Simulation summary

We ran DD-PBE0 on HSE06 geometries on a phosphorus-on-silicon substitution (P_Si) in beta-Si3N4 (charge -2, spin 1/2, about C1 symmetry, nucleus: N with 2 Si at 1.64 Å, 2.45 Å from the atom with the most spin) (remark: this charge is never the stable one) and found that its isotropic hyperfine parameter A_iso of ¹⁴N is 37.6 MHz, its axial part b of the ¹⁴N hyperfine interaction (A∥ = a_iso + 2b) is 4.47 MHz, its quadrupolar coupling constant CQ for nitrogen-14 is -1.45 MHz and its spin density integrated over the atom's Voronoi cell is 0.102 electrons.